Crystal & Symmetry & Method & Result \\
\hline
Ni9GaSb2 & P4/mmm & r2SCAN & DOS at E$_F$ 0.38 per eV per atom \\
BaNiCr$_2$O$_8$ & R-3 & HSE06 & theoretical direct gap E$_g$^dir 3.75 eV \\